Computed values

## Cu2ZnSiTe2S2 (C2), (11-1) surface
r2SCAN+rVV10 results
surface formation energy: 0.5 J m⁻²

## ordered CaSe0.25S0.75 (100) (#221)
DFT-r2SCAN results
surface formation energy: 0.5 J m⁻²

## Al10O19Si2 (001) (#6)
DFT-r2SCAN results
surface formation energy: 1.2 J m⁻²

## lithium silver sulfide Li3AgS2 (#72), (121) face
DFT-r2SCAN results
surface formation energy: 0.4 J m⁻²

## Ba2GeP2 (011) (#14)
r2SCAN+rVV10 results
surface formation energy: 0.7 J m⁻²

## yttrium ruthenium aluminum silicide Y3RuAl3Si2 (#189), (10-10) face
DFT-r2SCAN results
surface formation energy: 1.5 J m⁻²

## titanium tin oxide TiSnO4 (#65), (110) face
DFT-r2SCAN results
surface formation energy: 1.2 J m⁻²

## scandium zirconium oxide Sc3ZrO (#123), (001) face
r2SCAN+rVV10 results
surface formation energy: 1.4 J m⁻²